DFT (PBE) gives Ni4ZrTh2 in No. 71 a net magnetic moment of 0.00 μB per atom.
r2SCAN meta-GGA gives CuTmGe in No. 186 a density of 9.43 g/cm³, an energy above competing phases of -62 meV/atom and a states at Fermi level of 0.11 per eV per atom.